Calculations on Zn₂MgSSeTe [P1, triclinic] with LDA (remark: doubtful: it includes the strain energy of another functional's geometry) yield an alloy formation enthalpy from the Cm parent compounds Zn₃SSeTe and Mg₃SSeTe of 20.63 meV per atom.

Calculations on Zn₅MgS₂Se₂Te₂ [P1, triclinic] with AM05 (remark: doubtful: it includes the strain energy of another functional's geometry) yield an alloy formation enthalpy from the Cm parent compounds Zn₃SSeTe and Mg₃SSeTe of 18.40 meV per atom.